DFT results

A (11-20) film of RbTeF6 (about 8 Å thick (on the ordered crystal's own axes)) was studied in r²SCAN (remark: doubtful: the average over energy may be far from the value at the Fermi level itself, and can even change the other way), where its density of states within about 0.2 eV of the Fermi level equals 0.637 states/eV per atom.
The (110) facet of TiCoNiCu in P4mm (slab thickness = 8.4 Å) was studied in r²SCAN, where its density of states within about 0.2 eV of the Fermi level equals 0.607 states/eV per atom, its spin polarisation near the Fermi level equals -33.51 % and its largest spin moment on one atom equals 1.254 μB.
Within HSE, the (10-10) facet of Pd2Te3 in P-3m1 (slab thickness = 7.1 Å) is found to have a density of states within about 0.2 eV of the Fermi level of 0.265 states/eV per atom.
Within GGA-PBEsol, the (111) facet of L12 TaRh3 (slab thickness = 17.8 Å) is found to have a density of states within about 0.2 eV of the Fermi level of 0.729 states/eV per atom.
Within GGA-PBEsol, the (10-10) surface of Fe2Co3Ga in P-3m1 (3.4 Å film) is found to have a density of states within about 0.2 eV of the Fermi level of 0.985 states/eV per atom, a spin polarisation near the Fermi level of -48.72 % and a largest spin moment on one atom of 2.822 μB.
The (101) facet of Pd3Al in I4/mcm (slab thickness = 6.7 Å) was studied in GGA-PBEsol, where its density of states within about 0.2 eV of the Fermi level equals 0.543 states/eV per atom.
Within HSE, Zr3Ta2C5 in C2/m is found to have a density of states within about 0.2 eV of the Fermi level of 0.196 states/eV per atom.
Within HSE, the (001) facet of Hf2CrN3 in Immm (slab thickness = 13.8 Å) is found to have a density of states within about 0.2 eV of the Fermi level of 0.186 states/eV per atom, a spin polarisation near the Fermi level of 19.32 % and a largest spin moment on one atom of 2.898 μB.
Within GGA-PBEsol, the (110) facet of TiTaNiAu in P4mm (slab thickness = 4.5 Å) is found to have a density of states within about 0.2 eV of the Fermi level of 1.142 states/eV per atom.
FePt2Ni in I-4m2 was studied in PBEsol+SOC, where its density of states within about 0.2 eV of the Fermi level equals 1.058 states/eV per atom, its largest spin moment on one atom equals 3.004 μB and its largest orbital moment on one atom, in size equals 0.086 μB.
Within GGA-PBEsol, the (110) facet of Co3Pt5 in P4/mmm (slab thickness = 9.5 Å) is found to have a density of states within about 0.2 eV of the Fermi level of 1.187 states/eV per atom, a spin polarisation near the Fermi level of -55.23 % and a largest spin moment on one atom of 2.054 μB.
Within HSE, SrLa2P in R3m is found to have a density of states within about 0.2 eV of the Fermi level of 1.121 states/eV per atom and a mean Fermi velocity of 2.292 10⁵ m/s.